First-principles data

Q: What does r2SCAN with half a core hole give for the mean spectrum of 8 random O atoms in amorphous InGaZnO4 of low density (5.53 g/cm³) (defect-free, quenched sample 7, 1 eV broadening, energy scale calibrated to ZnO's measured peak) (remark: such values missed their lab check; a learned potential made the glass)?
A: The photon energy at which the O K-edge absorption cross section first reaches 0.25 Mb is 531.63 eV, the E_centroid (O K-edge XAS, 528–548 eV) is 538.73 eV and the energy of the sole O K-edge XANES peak is 534.6 eV.